Calculated properties

wurtzite CdSe (P63mc) / DFT (PBEsol) / bulk modulus: 52 GPa [experiment: bulk modulus 55 GPa]
Sn3SeS5 (R3) / r2SCAN+D3(BJ) / electron effective mass: 0.42 m_e
Ti4WC4 (I4/m) / HSE06 hybrid DFT / volume: 11.0 Å³/atom
trigonal La2Ag2SiAl (P3m1, No. 156) / BEEF-vdW / density of states within about 0.2 eV of the Fermi level: 0.807 states/eV per atom
Pb3Sn2HgTe6 (C2/m) / AM05 (remark: doubtful: it includes the strain energy of another functional's geometry) / formation energy: -0.27 eV/atom
SrCa3Cu (Pm-3m) / DFT (PBEsol) / bulk modulus: 22 GPa
NaPS (P21/m) / DFT-LDA / formation energy: -0.66 eV/atom
monoclinic Al4N3P (Pm, No. 6), +3% biaxial strain in the (001) plane / HSE06 hybrid DFT / volume: 12.9 Å³/atom
orthorhombic RbAuS2 (rubidium gold sulfide) (Pmmm, No. 47) / MGGAC / electron effective mass: 0.40 m_e
CuNi2Co (P4/mmm) / PBEsol+SOC / density of states within about 0.4 eV of the Fermi level: 1.381 states/eV per atom / largest spin moment on one atom: 1.725 μB / largest orbital moment on one atom, in size: 0.142 μB
ZnO (zinc oxide), +1.6% biaxial strain in the (10-10) plane / r2SCAN meta-GGA / energy relative to the unstrained cell: 3.681 meV/atom / mean in-plane stress, positive in tension: 3.180 GPa
orthorhombic intermetallic WRuAg2 (Amm2, No. 38) / PET-OMat-S (machine-learned potential) / bulk modulus: 127 GPa